First-principles data

Q: What does HSE06@PBE give for a (100)-oriented surface of Ga3P2As in I-4m2, No. 119 (5.8 Å film)?
A: The theoretical smallest direct gap is 1.423 eV.

Task: estimate the PBE0@PBE result for a sheet of Zr3S4Se2 in C2/m (2 layers).
Answer: theoretical smallest direct gap 2.432 eV

Q: What does HSE06 hybrid DFT give for the (10-10) surface of Sc2InN3 in P-3m1 (8.4 Å film)?
A: The theoretical smallest direct gap is 0.840 eV.

Q: What does r2SCAN meta-GGA give for V2MnCoSb2 in R3m?
A: The theoretical smallest direct gap is 0.365 eV.

Task: estimate the GGA-PBEsol result for a film with its surfaces parallel to the (101) planes of ZrO2 (about 15 Å thick, with S for the outermost O).
Answer: theoretical smallest direct gap 2.125 eV

Q: What does HSE06@PBE give for a film with its surfaces parallel to the (11-20) planes of AlBN2 (about 7 Å thick, with Sb for the outermost N)?
A: The theoretical smallest direct gap is 2.291 eV.

Q: What does HSE06@PBE give for H2ZnO2 in P-3m1, No. 164?
A: The theoretical smallest direct gap is 4.906 eV.

Task: estimate the AM05 result for SiGe in C2/c, No. 15.
Answer: theoretical smallest direct gap 0.702 eV

Q: What does r2SCAN+D3(BJ) give for a (100)-oriented surface of alpha-CdSO4 (13.0 Å film)?
A: The theoretical smallest direct gap is 4.100 eV.

Task: estimate the GLLB-SC result for In2SeS in P-3m1, No. 164.
Answer: theoretical smallest direct gap 1.274 eV

Q: What does HSE06@PBE give for Mo2S3Se in Pm, No. 6?
A: The theoretical smallest direct gap is 1.693 eV.

Q: What does GGA-PBEsol give for a film with its surfaces parallel to the (110) planes of CdTe (about 9 Å thick, with Se for the outermost Te)?
A: The theoretical smallest direct gap is 1.064 eV.